Task: estimate the r2SCAN+rVV10 result for Sn_5/CoSi2(111) (bare, Si-Co-Si-terminated) (lowest form found, unreacted with the surface) (remark: this method missed its lab check; a larger cell may hold a lower, longer shape).
Answer: energy gain per atom on clustering of isolated adatoms (positive if clustering is favorable) -0.50 eV, adatom detachment energy (one atom, final state an isolated adatom) -0.32 eV, average binding energy per atom of the supported cluster, free-atom reference (positive = bound) 4.13 eV and energy to split into supported clusters of 3 and 2 atoms 0.36 eV

Q: What does r2SCAN give for the point defect O(i) in A-La2O3 (net spin 0 μB at charge +2 and 1 μB at charge +1, in a metastable form at charge +1) (remark: one charge is never the lowest (negative U); one vibration describes it poorly; the host also self-traps holes; from an extrapolated curve; such barriers missed their lab check, and real ones can be far lower)?
A: The E_b (Marcus), hole capture, q = +1 is 0.72 eV.

Q: What does r2SCAN+rVV10 give for hexafluorobutadiene adsorbed on Ge(100)-(2×1), with one Cl on each dimer atom (coverage 0.78 per nm², intact)?
A: The d_min(C_ads···Cl_surf), nonbonded is 3.27 Å.

Q: What does HSE06 on r2SCAN geometries give for an In atom (bonded to 5 O; to 4 O without the defect; 3.86 Å from the defect) at an O vacancy holding one H (charge +1; as H on metal; the missing O was bonded to 3 In; nearest metals In at 1.9 Å, In at 2.1 Å, In at 2.3 Å, In at 3.1 Å and Ga at 3.3 Å) in amorphous In-Ga-Zn oxide (In:Ga:Zn = 2:1:1) (remark: such values missed their lab check, which had only other elements; a learned potential made the glass)?
A: The indium-115 quadrupolar coupling C_Q is 145 MHz.

Q: What does rev-vdW-DF2//r2SCAN+rVV10 give for AlMe2(OiPr) adsorbed on a free monolayer of WSe2 (coverage 0.66 per nm², intact) (remark: not checked against measurements; counts from the monomer, though the vapour can be largely dimers)?
A: The adsorption energy E_ads (negative = exothermic) is -0.60 eV.

Task: estimate the r2SCAN result for a Ga atom (bonded to 4 O and 1 H; to 4 O without the defect; 1.97 Å from the defect) at interstitial H (charge -1; as H on metal; nearest metals In at 1.8 Å, Ga at 2.0 Å, Zn at 2.0 Å, Ga at 2.8 Å and Ga at 3.1 Å) in amorphous In-Ga-Zn oxide (In:Ga:Zn = 3:2:1) (remark: not checked against measurements; a learned potential made the glass; usually not the lowest form at this charge; without the cell's charged background, about 0.2 eV higher per unit of positive charge; with the core hole its sign may differ).
Answer: initial-state gallium 1s core-electron binding energy minus its mean value in the film without defects 0.08 eV and defect-induced initial-state shift in the Ga 1s binding energy of the same atom 0.17 eV

Q: What does ωB97M-V//ωB97X-D3(BJ) give for the gas-phase ion-pair formation e⁻ + Ti(OtBu)4 → Ti(OtBu)3⁺ + OtBu⁻ + e⁻ (remark: not checked against measurements)?
A: The thermochemical threshold at 0 K is 8.69 eV.

Q: What does ωB97M-V//r2SCAN+rVV10 give for HNEtMe adsorbed on Si(111), with one H on each top Si atom (coverage 0.87 per nm², intact) (remark: not checked against measurements)?
A: The adsorption energy E_ads (negative = exothermic) is -0.34 eV.

Q: What does RPBE on r2SCAN geometries give for Cu diffusion via vacancies in SiTi (Pnma) (on Ti's site, paired with a vacancy of Ti, axes b < c < a) (remark: the same calculation in r2SCAN missed its lab check)?
A: The E_a for diffusion at constant c_v is 2.69 eV.

Task: estimate the r2SCAN result for an O atom (bonded to 3 In and 1 Zn; to 4 In without the defect; 3.18 Å from the defect) at interstitial H (charge -1; as H on metal; nearest metals In at 1.9 Å, In at 1.9 Å, In at 3.2 Å, In at 3.2 Å and In at 3.5 Å) in amorphous ternary oxide containing indium and zinc in a mole ratio of 5 to 1 (remark: such values missed their lab check; a learned potential made the glass; usually not the lowest form at this charge; includes a lasting rearrangement of the glass).
Answer: ¹⁷O C_Q 3.31 MHz and quadrupolar asymmetry parameter η_Q 0.28

Task: estimate the optB88-vdW on rev-vdW-DF2 geometries result for an ordered monolayer of the sulfonic acid C6H6O3S (R-SO3H → RSO3* + H*, R = phenyl, H* on a surface anion) on bare tetragonal SrTiO3(001), TiO2-ended (remark: this kind of calculation missed its lab check).
Answer: molecular areal density of lowest energy per molecule (candidates 2.2, 3.3 and 4.95) 3.30 molecules/nm²

Task: estimate the HSE06 result for the point defect Tc(Si) in β-N4Si3 (P63/m) (charge +1, spin 1, about Cs symmetry).
Answer: total spin-up minus spin-down population of the N atoms 0.52 electrons, total spin-up minus spin-down population of the Si atoms 0.09 electrons and total spin-up minus spin-down population of the Tc atoms 1.39 electrons

Q: What does harmonic transition-state theory on r2SCAN+rVV10//rev-vdW-DF2 give for the reaction cyclo[C(CH3)CH(O)CHCHCH]* + O* → cyclo[C(CH3)CH(O)CHCCH]* + OH* on Ir(100) (remark: the same calculation in rev-vdW-DF2 missed its lab check on barriers; the barrier may be too low, as DFT didn't follow the whole path)?
A: The common logarithm of the rate constant of the forward reaction in s⁻¹ per site, at 200 °C and unit coverages is -0.4, the common logarithm of the rate constant of the forward reaction in s⁻¹ per site, at 300 °C and unit coverages is 1.9, the common logarithm of the rate constant of the forward reaction in s⁻¹ per site, at 400 °C and unit coverages is 3.5 and the common logarithm of the rate constant of the back reaction in s⁻¹ per site, at 300 °C and unit coverages is 3.1.

Q: What does r2SCAN on r2SCAN+rVV10 geometries give for a surface O atom (bonded to Si, and to Ge of the adsorbate; 0.1 Å above the adsorbate-free surface's top heavy atom) beside the adsorbed product of the step O-Ge(OEt)3* + Sb(SiMe3)3 → O-Ge(OEt)2(Sb(SiMe3)2)* + SiMe3(OEt) (earlier: Ge(OEt)4 binds at O-H and loses OEt as EtOH) on α-cristobalite SiO2 (101) with silanol number α_OH = 4.9 nm⁻² (single silanols) (coverage 0.61 per nm²) (remark: the product may have lower forms; less sure, as electrons probably drifted into a level that the hole pulls down)?
A: The final-state partial charge on O from Bader analysis, including the charge of the core hole is -0.84 e.

Q: What does HSE06 give for S on N's site next to Zn on Ga's site in wurtzite GaN (P63mc) (in its lowest form at each charge) (remark: not checked against measurements)?
A: The change in defect formation energy at -1.5% volumetric strain under hydrostatic deformation, charge state 0 is 250 meV, the change in defect formation energy at +1.5% volumetric strain under hydrostatic deformation, charge state 0 is -244 meV, the change in defect formation energy at -2% biaxial strain in the (001) plane for charge state 0 is 484 meV, the change in defect formation energy at +2% biaxial strain in the (001) plane for charge state 0 is -477 meV, the formation energy at -1% strain under [100] uniaxial stress relative to the unstrained crystal, charge state 0, energetically most favourable orientation is 78 meV and the formation energy at +1% strain under [100] uniaxial stress relative to the unstrained crystal, charge state 0, energetically most favourable orientation is -88 meV.

Q: What does transition-state theory with Eckart tunneling on ωB97M-V//ωB97X-D3(BJ) give for the homogeneous gas reaction in which TaI5 and SiH(CH3)3 swap ligands to yield TaHI4 and SiI(CH3)3 (remark: not checked against measurements)?
A: The log₁₀ reaction probability per collision (100 °C, high-pressure limit) is -11.1, the log₁₀ reaction probability per collision (200 °C, high-pressure limit) is -10.0, the log₁₀ reaction probability per collision (300 °C, high-pressure limit) is -9.3 and the log₁₀ reaction probability per collision (400 °C, high-pressure limit) is -8.8.

Q: What does r2SCAN with half a core hole give for an O atom (neighbours Ga at 1.90 Å (which has 4 O), Zn at 1.99 Å (4 O), Zn at 2.07 Å (4 O), Zn at 2.10 Å (4 O); 2.2 Å from the defect) at an O vacancy (charge +2; the missing O was bonded to 2 Ga and 1 Zn; nearest metals Ga at 2.0 Å, Zn at 2.5 Å, Zn at 3.1 Å, Ga at 3.2 Å and Zn at 3.4 Å) in amorphous indium gallium zinc oxide with an atomic ratio of In:Ga:Zn = 1:3:6 (1 eV broadening, energy scale calibrated to ZnO's measured peak) (remark: not checked against measurements; a learned potential made the glass; includes a lasting rearrangement of the glass)?
A: The O K-edge XANES peak height (absolute cross section, peak 1 of 2) is 1.26 Mb and the O K-edge XANES peak height (absolute cross section, 2nd of 2 peaks) is 0.62 Mb.

Q: What does r2SCAN molecular dynamics give for the recoil ejection of MoO from the surface of monolayer MoS2 with an areal density of 0.7 nm⁻² of O substituted on the S sublattice (kick along the outward normal to the group MoO as a whole with ligands that it shared with its neighbours, which has 5 Mo-S and 2 O-Mo bonds to the surface and whose Mo lies 1.63 Å below the highest atom, 1.40 nm² cell at 0 K, one trajectory after a recoil of 19.47 eV)?
A: The net potential-energy increase ΔE_p after 9.29 fs is 3.66 eV, the net potential-energy increase ΔE_p after 20.53 fs is 7.53 eV, the net potential-energy increase ΔE_p after 34.41 fs is 9.10 eV, the net potential-energy increase ΔE_p after 49.85 fs is 11.24 eV, the net potential-energy increase ΔE_p after 65.53 fs is 11.37 eV and the net potential-energy increase ΔE_p after 81.44 fs is 10.99 eV.

Task: estimate the r2SCAN on HSE06 geometries result for the point defect W(In) in GaInO4Zn (P2/m) (Ga and Zn ordered in rows, charge +1, spin 1, on the In site with 6 O at a mean 2.19 Å, about C2h symmetry, nucleus: O with 1 W at 2.02 Å, 1 Zn at 2.04 Å and 2 In at 2.19 to 2.25 Å, 2.02 Å from the atom with the most spin, mean of 4 alike) (remark: sensitive to the k-mesh; in a test radical the isotropic part was over 25% off the all-electron value).
Answer: ¹⁷O isotropic hyperfine coupling constant -4.55 MHz and uniaxial hyperfine constant b of the oxygen-17 nucleus (A∥ = a + 2b) -2.54 MHz

Q: What does PBEsol on r2SCAN+rVV10 geometries give for a polar o-phase (Pca21) Hf0.5Zr0.5O2 (011) film with 8 layers of metal ions and vacuum on both sides (polar axis c, Hf and Zr in alternate planes, 1×2 cell, with 3 × (OH⁻ added on the positive face and H⁺ added on the negative face) per 75 Å² cell) (remark: not checked against measurements; it may have no barrier to the lower form; sensitive to the arrangement of H; only metastable)?
A: The ΔE_vac (P+ surface minus P− surface) is -0.20 eV.

Q: What does harmonic transition-state theory on rev-vdW-DF2 give for the reaction Ni(CH2CHCH2)2* + H* → Ni(CH2CHCH2)* + CH3CHCH2* on Si-terminated NiSi2(111) precovered with 7.8 H per nm² (1.15 nm² cell) (remark: this method missed its lab check on clean surfaces' barriers; the layer rearranges into a higher form than its reference, and a lower one may exist; the barrier may be too low, as DFT didn't follow the whole path; DFT didn't follow the whole path; may be too fast, as any rise to the separated fragments isn't counted)?
A: The common logarithm of the rate constant of the forward reaction in s⁻¹ per site, at 200 °C and unit coverages is 9.3, the common logarithm of the rate constant of the forward reaction in s⁻¹ per site, at 300 °C and unit coverages is 10.2 and the common logarithm of the rate constant of the forward reaction in s⁻¹ per site, at 400 °C and unit coverages is 10.8.

Task: estimate the HSE06 result for a near-interface interstitial H atom in the Al2O3-on-Al0.25Ga0.75N(0001) stack (4.8 Å into the amorphous Al2O3 from interface 1, the Ga face, (0001), of Al0.25Ga0.75N against Al2O3, bonded to 1 O at charge +1, bonded to 1 Al at charge -1) (remark: one site in one model; a metastable level; the H stays a proton, with its electrons on the stack's own atoms; this method missed its lab check; includes rebonding).
Answer: configuration coordinate displacement ΔQ for the 0/-1 transition 9.0 amu^½ Å

Q: What does r2SCAN with HSE06 band edges give for the point defect As(O) in antiferroelectric O3PbZr (on the 4e site with 2 Zr + 2 Pb neighbours at a mean 2.33 Å, in the growth that favours it most, with chemical potentials relative to the elements of -0.07 eV for As and -2.35 eV for O) (remark: not checked against measurements)?
A: The formation energy at the VBM for charge state +6 is -6.28 eV, the formation energy at the VBM for charge state +5 is -5.58 eV, the formation energy at the VBM for charge state +4 is -3.70 eV, the formation energy at the VBM for charge state +2 is 0.52 eV, the formation energy at the VBM for charge state +1 is 2.65 eV and the formation energy at the VBM for charge state 0 is 5.09 eV.

Q: What does HISS give for the B(C)–V(C) complex in 4H-CSi (on the quasi-cubic site of C and the quasi-cubic site of C, net spin 1 μB at charge 0 and 0 μB at charge -1) (remark: such barriers missed their lab check, and real ones can be far lower)?
A: The classical electron trapping barrier from configuration-coordinate potential energy curves, defect charge 0 before capture is 0.14 eV, the non-radiative electron-capture barrier by Marcus theory, starting from charge state 0 is 0.10 eV and the E_b (Marcus), hole capture, q = -1 is 0.78 eV.